| Formula | Symmetry | Case | Method | Remark | Result |
|---|---|---|---|---|---|
| C<sub>2</sub>H<sub>4</sub>Sb<sub>4</sub> | #9 | - | evGW0@r²SCAN | - | calculated smallest direct gap 2.360 eV |
| Pt2 S1 Se5 Ti1 | #156 | +3% biaxial strain in the (0001) plane, other dimensions held | HSE06+D3(BJ) | doubtful | calculated smallest direct gap 0.465 eV |
| Br6 Ga1 K1 | #1 | -3% uniaxial strain along [001] | r²SCANh | - | calculated smallest direct gap 3.224 eV |
| C16H11BrO | P21/c | at 1 GPa | HSE06+D3 | - | calculated smallest direct gap 2.668 eV; hole mass (harmonic mean over directions) 3.391 m_e |
| PbCdS2 | P3m1 | - | WC | - | calculated smallest direct gap 1.751 eV |
| Ir1 S1 Sb1 | #14 | - | HSE06 | - | calculated smallest direct gap 1.820 eV |
| NiZnC4N4 | P42/mcm | - | ωB97X | - | calculated smallest direct gap 10.52 eV |
| Pb1 S7 Se1 Zn7 | #156 | - | HSE06 | - | calculated smallest direct gap 1.760 eV; median energy of the optical transitions 6.651 eV |
| Ag2 Cs1 Rb1 S1 Se1 | #38 | - | HSEsol | - | calculated smallest direct gap 2.572 eV |
| Ca1 N2 Ti1 | #156 | - | DD-r²SCANH | - | calculated smallest direct gap 3.120 eV |
| ScSiO | R-3m | - | HSE06 | - | calculated smallest direct gap 1.513 eV; hole mass (harmonic mean over directions) 0.801 m_e; shear modulus (Hill average) 73.89 GPa; Young's modulus (Hill average) 185.0 GPa; elastic constant C11 230.5 GPa; elastic constant C12 85.39 GPa |
| C<sub>14</sub>H<sub>18</sub>Ag<sub>2</sub>Cl<sub>4</sub>N<sub>2</sub> | #12 | +3% biaxial strain in the (001) plane | rVV10 | - | calculated smallest direct gap 0.577 eV |